Simulation summary

| Crystal | Case | Theory | Remark | Longitudinal acoustic velocity along c (open circuit) [km s⁻¹] |
|---|---|---|---|---|
| Cd-doped wurtzite ZnS with Cd on 41.7% of cation sites | no applied stress, one SQS realization with cell contents Zn28Cd20S48 | r2SCAN+rVV10 | not checked against measurements | 5.29 |